* gaseous 1,2,4,5-C6H2F4, name: 1,2,4,5-tetrafluorobenzene: PBE0-D3(BJ)//ωB97X-D3(BJ) (remark: this method's mean absolute error is over its lab check's limit; the ion is at best metastable) adiabatic electron affinity -0.16 eV
* gaseous SnH2(NH2)2, name: diamidodihydridotin: PBE0-D3(BJ)//ωB97X-D3(BJ) (remark: not checked against measurements; the ion is at best metastable) adiabatic electron affinity -0.17 eV, anion vertical detachment energy 1.08 eV
* gaseous LaCl(SH), name: chloro(sulfanyl)lanthanum: ωB97M-V//ωB97X-D3(BJ) (remark: not checked against measurements) adiabatic electron affinity 1.30 eV
* gaseous CH2=CF, name: 1-fluorovinyl radical: PBE0-D3(BJ)//ωB97X-D3(BJ) (remark: this method's mean absolute error is over its lab check's limit) adiabatic electron affinity 1.30 eV
* gaseous B(iPr)Cl2, name: dichloro(isopropyl)borane: ωB97M-V//ωB97X-D3(BJ) (remark: not checked against measurements) adiabatic electron affinity 0.05 eV, anion vertical detachment energy 1.09 eV
* gaseous InH(NMe3), name: hydrido(trimethylamine)indium: r2SCAN-D4//ωB97X-D3(BJ) (remark: not checked against measurements; the ion is at best metastable; a dipole-bound anion wouldn't show in this basis) adiabatic electron affinity (the anion is in loosely held pieces) 0.04 eV
* gaseous Ir(PH3), name: (phosphine)iridium: B2GP-PLYP-D3(BJ)//ωB97X-D3(BJ) (remark: not checked against measurements; a ground state's spin is unsure) adiabatic electron affinity 0.63 eV, anion vertical detachment energy 0.70 eV
* gaseous SiF2(hfac), name: difluoro(hexafluoroacetylacetonato)silicon: ωB97M-V//ωB97X-D3(BJ) (remark: not checked against measurements) adiabatic electron affinity 2.23 eV